Computed values

r²SCAN+rVV10 on r²SCAN geometries predicts that (111) cleavage with Zr replacing Rh atoms at the fracture plane in cubic Rh (Fm-3m) (4.0 Zr per nm² or 1 per 4 primitive cells of the plane, neutral cell, cut between atomic planes 2.19 Å apart) (remark: the same calculation in r2SCAN missed its lab check; r2SCAN probably overstates the clean faces' magnetism) has a change in the relaxed work of separation per Zr atom (its segregation energy from the crystal to the new surface, negative if it embrittles) of -0.19 eV and a relative change in the relaxed work of separation (from the pure crystal's) of -2.3 %.